[PBE+D3(BJ)] LaGaSe3 (space group R3c) (remark: doubtful: it includes the strain energy of another functional's geometry): E_form = -1.1 eV/atom
[PBE] BaPI (space group Cc) (remark: doubtful: it includes the strain energy of another functional's geometry): E_form = -0.8 eV/atom
[rev-vdW-DF2] SrCaBr4 (space group P4/nmm): E_form = -2.1 eV/atom
[r2SCAN] ZrCl2 (zirconium(II) chloride), two-dimensional (2D) nanosheet: E_form = -1.9 eV/atom
[RPBE] Hg5S2Se2Te (space group R3m, no. 160): E_form = -0.3 eV/atom
[PET-MAD-S 1.6 (machine-learned potential)] In2GaP2Sb (space group I4mm): E_form = 0.1 eV/atom
[PBE+D3(BJ)] Ta3VS7Se (space group P3m1, no. 156): E_form = -1.1 eV/atom
[LDA] ZrV5CN5 (space group P3m1, no. 156) (remark: doubtful: it includes the strain energy of another functional's geometry): E_form = -1.3 eV/atom